Computed values

non-crystalline SiCN hydrogenated to 21 at.% H (cell formula Si46N32C26H28), reaction Si-N + HCl → Si-Cl + H-N of one molecule with one Si-N bond, one site chosen for a low-lying product: 1.79 Å bond, attacked Si with 1 H and 3 N neighbors, leaving N with 3 Si neighbors, angles to the bond 89° and 120° / r²SCAN+rVV10 (remark: this method missed its lab check on reaction energies; the glass is a bond-switching model; this glass's gap and easiest reactions may be those of defects) / reaction free energy ΔG (T = 25 °C, p = 1 bar for each gas) -0.89 eV / reaction free energy ΔG (T = 400 °C, p = 1 bar for each gas) -0.30 eV / reaction free energy ΔG (T = 900 °C, p = 1 bar for each gas) 0.46 eV
rutile (O2Ti), substitutional zinc on the titanium site, charge -1, spin 1/2, about Cs symmetry, nucleus: Zn with 6 O at 2.05 to 2.11 Å, part of the defect, 2.11 Å from the atom with the most spin / r²SCAN on HSE06 geometries (remark: this charge is never the stable one) / eQV_zz/h (⁶⁷Zn) 5.23 MHz / spin density integrated over the atom's Voronoi cell 0.001 electrons
short-circuited Ir(111)/Hf0.5Zr0.5O2(111)/Ir(111) capacitor with the film in the ferroelectric Pca2_1 phase, 6 cation planes thick, ordered alloy, fcc Ir strained to fit the film, abrupt single-domain model, polarization counted from cubic fluorite, with 1/2 O removed and 1/2 F added for each outermost cation at its top interface, polarized toward the top interface, at the interface that the polarization points toward / r²SCAN+rVV10 (remark: not checked against measurements) / interfacial separation (outermost film cations to first electrode plane) 2.66 Å / rumpling of the electrode's first atomic plane 0.20 Å / total Bader charge in the interface-side half of the electrode slab -3.07 e/nm² / mean Bader charge on the outermost fluorine atoms of the film -0.81 e / mean Bader charge on the outermost oxygen atoms of the film -1.22 e / max. height of film F above the film's terminating cation layer 0.11 Å
amorphous phase of In-Ga-Zn-O with 1:4:1 cation stoichiometry, O atom (bonded to 2 Ga at 1.76 to 1.81 Å), quenched sample no. 7, free of defects / r²SCAN with semicore states (remark: such values missed their lab check; a learned potential made the glass) / NQCC C_Q for ¹⁷O 4.58 MHz
Co (P63/mmc, No. 194), relaxed shear on the (0001) plane in the [1-100] direction at a fixed hydrostatic pressure of −2 GPa, stress and strain measured from equilibrium at that pressure / DFT (PBEsol) / volumetric strain at a shear strain of 1.4% 0.0 % / volumetric strain at a shear strain of 3.5% 0.0 % / volumetric strain at a shear strain of 7% 0.2 % / volumetric strain at a shear strain of 8.8% 0.4 % / volumetric strain at a shear strain of 9.3% 0.4 % / volumetric strain at a shear strain of 10.5% 0.6 %
Pmc21 MgZnO2 doped with 2.6×10^21 cm^-3 Al on Zn sites (12.5% substitution), ordered alloy, periodic dopants in charge state q = 0, undoped lattice parameters from r2SCAN / DFT (r2SCAN) (remark: the same calculation in HSE06 missed its lab check) / spin–orbit coupling (SOC) correction to the optical mass for rigid-band filling of the pure host to the same electron density 0.0 %
reaction Sc(Me-amd)Cp2* → Sc(cyclo[CCHCHCHCH])(Me-amd)(Cp)* + H* on Al/Sc-terminated Al3Sc(111) precovered with 15.3 Al per nm², 2.03 nm² cell, Me-amd: N,N'-dimethylacetamidinate / rev-vdW-DF2 (remark: this method missed its lab check on clean surfaces' barriers; the surface itself rearranges; the layer rearranges into a higher form than its reference, and a lower one may exist; the barrier may be too low, as DFT didn't follow the whole path; only an estimate, as no saddle converged) / forward activation barrier from the adsorbed reactant 0.73 eV / ETS − E(gas-phase reactant) -0.24 eV
gas-phase dissociative electron attachment e⁻ + ZrCl4(NCMe) → ZrCl3(NCMe) + Cl⁻, NCMe: acetonitrile / PBE0-D3(BJ)//ωB97X-D3(BJ) (remark: not checked against measurements) / thermochemical threshold at 0 K 0.79 eV
m-O2Zr, defect pair of substitutional scandium on the zirconium site and substitutional tantalum on the zirconium site, charge 0, atom: O with 1 Ta at 2.04 Å, 2 Zr at 2.16 to 2.27 Å and 1 Sc at 2.39 Å, 2.0 Å from the defect / PBEsol ΔSCF on r²SCAN geometries (remark: such values missed their lab check) / ΔEB(O 1s) relative to the same site in the perfect lattice 0.04 eV / O 1s XPS chemical shift vs. the mean of all oxygen sites in the defect-free crystal 0.26 eV
inward diffusion of F at the Co/Si-terminated CoSi2(110) surface, 1.2 F atoms/nm², from its most stable site on the surface to that up to 2.15 Å deep / RPBE + harmonic transition-state theory on rescaled rev-vdW-DF2 geometries and vibrations (remark: not checked against measurements) / log₁₀ rate constant (s⁻¹) at 200 °C -35.0 / log₁₀ rate constant (s⁻¹) at 300 °C -26.8 / log₁₀ rate constant (s⁻¹) at 400 °C -21.0
(001)-oriented silicon with a chemisorbed hydrogen adlayer (2×1 reconstruction), reaction GeH3SiH3(g) + H* → GeH3* + SiH4(g) (exchange with a surface group; the molecule's Ge atom gives one of its own H atoms to the leaving group, and takes the surface's) at a surface Ge atom next to Si, periodic cell with a 2.36 nm² cross section / transition-state theory on r²SCAN+rVV10 (remark: not checked against measurements) / lg(r/s⁻¹) per vacant site for reaction from the gas phase at 400 °C and 1 Torr -6.3 / lg(r/s⁻¹) per vacant site for reaction from the gas phase at 600 °C and 1 Torr -4.1 / lg(r/s⁻¹) per vacant site for reaction from the gas phase at 800 °C and 1 Torr -2.7 / lg(r/s⁻¹) per vacant site for reaction from the gas phase at 1000 °C and 1 Torr -1.7 / log_10 k(400 °C) for barrier crossing by the adsorbed reactant (k in s⁻¹) 2.4 / log_10 k(600 °C) for barrier crossing by the adsorbed reactant (k in s⁻¹) 5.0
N-site-doped AlN (P63mc, [S]/([S]+[N]) = 6.25%, N_S = 3.0×10²¹ cm⁻³), periodic charge-neutral doping, pristine r2SCAN lattice constants, SOC not included / TASK on r²SCAN geometries (remark: not checked against measurements) / total magnetic moment per dopant 1 μ_B / atom-resolved magnetic moment M(S) 0.00 μ_B / magnetic moment on the neighbours of S 0.25 μ_B